Computed values

Calculations on OH adsorbed on the bare (0001) facet of Re (adsorbed as the whole molecule, 0.95 per square nanometre) with RPBE yield a shortest O_ads–Re_surf bond distance of 2.19 angstrom.